AgBe₂AlTe₄ (#121) was studied in HSE, where its theoretical min. direct gap equals 2.68 eV and its theoretical band gap with SOC equals 2.16 eV.

Within r2SCAN+rVV10, CsVS₃ (#71) is found to have a ρ of 3.11 g/cm3, a formation energy with respect to competing phases of 76 meV per atom and an E_coh of 4.10 eV atom⁻¹.